Task: estimate the r²SCAN result for Sr3Si2O7 (I4/mmm).
Answer: ρ 5.39 g/cm^3, decomposition energy (negative if stable) 250 meV/atom and crystal binding energy relative to isolated atoms 5.92 eV atom⁻¹